| Formula | Symmetry | Theory | Energy of mixing ΔE_mix (reference states: Mg2InAl3O8 and Zn2InAl3O8, both in space group Cm) [meV/atom] |
|---|---|---|---|
| monoclinic Al3InMgO8Zn | #8 | PBE | -0.571 |